When a Ga atom (neighbours O at 1.89, 1.89, 1.99 and 2.02 Å; H at 1.71 Å; nearest metal In at 3.01 Å; 1.71 Å from the defect) at an O vacancy holding one H (charge +1; as H on metal; the missing O was bonded to 1 Ga and 2 Zn; nearest metals Ga at 1.8 Å, Zn at 2.0 Å, Zn at 2.3 Å, Zn at 2.9 Å and Zn at 3.2 Å) in a-InGaZnO (In:Ga:Zn = 5:1:3) is calculated with LAK on r2SCAN geometries (remark: such values missed their lab check; a learned potential made the glass), the C_Q (e²qQ/h) of ⁷¹Ga is -6.7 MHz and the electric-field-gradient (EFG) asymmetry η is 0.69.
We ran HSE06 ΔSCF on r2SCAN+rVV10 geometries on a Cl atom (bonded to Ga; one of 3 alike) of intact adsorbed GaCl3 on amorphous SiO2 surface with OH at an areal density of 4.1 nm⁻² (coverage 0.69 per nm²) (remark: its lab check passed, but had no case like this; one small patch, and a learned potential made the glass; the surface is metastable, as it has a lower form) and found that its Cl 2p3/2 binding energy (referenced to the vacuum level of the adsorbate-free surface, calibrated to one measured line) is 204.68 eV.
When the gas-phase dissociative electron attachment e⁻ + TiCl(OMe)3 → Ti(OMe)3⁻ + Cl is calculated with PBE0-D3(BJ)//ωB97X-D3(BJ) (remark: not checked against measurements), the thermodynamic energy threshold E_thr at 0 K is 4.35 eV.
When SiGe:Ga (F-43m, N_Ga = 7.3×10²⁰ cm⁻³, 3.12% of Si sites) (ordered alloy, periodic array of neutral dopants, at the undoped r2SCAN lattice, no spin-orbit coupling) is calculated with r2SCAN meta-GGA (remark: the same calculation in HSE06 missed its lab check), the calculated band gap change of the undoped host at the same hole concentration in a jellium background is 0.016 eV, the hole optical effective mass (undoped host, same hole concentration, jellium background) is 0.318 m_0 and the unscreened Drude plasma frequency of the pure host with equivalent jellium-compensated hole doping is 1.78 eV.